When the (100) surface of Ir3Zn [I4/mmm] (9.6 Å film) is calculated with r²SCAN, the DOS near EF (about ±0.2 eV) is 0.921 states/eV per atom.
When Hf2TiGe2 [P4/mbm] is calculated with PET-OMat-S (machine-learned potential), the bulk modulus B is 133 GPa.
We ran r²SCAN on cubic intermetallic ZrAu₂Ga [Fm3̄m] and found that its average volume per atom is 18 A^3/atom.
When Sn5SSe4 [I4/mmm] is calculated with MS1 (remark: doubtful: it includes the strain energy of another functional's geometry), the enthalpy of formation is -0.3 eV/atom.
We ran r²SCAN on tetragonal hafnium phosphide (Hf₄P₅) [I4/m] and found that its reflectance at 589 nm is 38.02 %, its refractive index at 589 nm is 3.241, its 589 nm extinction coefficient is 1.711, its refractive index at 193 nm is 1.903 and its 193 nm extinction coefficient is 2.206.
We ran r2SCAN+D3(BJ)-ATM on Br substituting for Te (site 1 of 3) in a sheet of Pt4S2Se3Te3 (1 in 6) and found that its energy of substitution is 0.0 eV.
We ran r²SCAN on bismuth replacing platinum (Bi_{Pt}) in cubic Pt1 Sb1 Te1 [P2₁3] (substituted fraction x = 1/8) and found that its DOS near EF (about ±0.4 eV) is 0.422 states/eV per atom.
We ran r2SCAN+SOC on gallium replacing cadmium (Ga_{Cd}) in tetragonal ordered Cd₀.₅Hg₀.₅S [I4̄2d] (substituted fraction x = 1/8) (remark: doubtful: it includes the strain energy of another functional's geometry) and found that its energy of substitution is 0.4 eV.
We ran evGW0@r2SCAN on tetragonal Cd1 Cu2 Ge1 Te4 [I4̄2m] and found that its theoretical HOMO-LUMO energy gap ΔEHL is 0.286 eV.
When a sheet of Ge2SeTe [Pmc21] (2 layers) is calculated with r2SCAN+rVV10 (remark: doubtful: the cell's symmetry or starting geometry may have kept it from a lower structure), the thickness d from the bottommost to the topmost atom is 8.832 Å.
When the (112̄0) surface plane of rhombohedral palladium nickel fluoride (PdNiF₂) [R3̄m] (d_slab = 7.1 Å) is calculated with r²SCAN (remark: doubtful: it includes the strain energy of another functional's geometry), the surface energy is 0.7 J/m2.
We ran GGA-PBEsol on the (110) surface plane of tetragonal intermetallic RhCu [I4₁/amd] (d_slab = 11.7 Å) and found that its DOS near EF (about ±0.2 eV) is 1.337 states/eV per atom.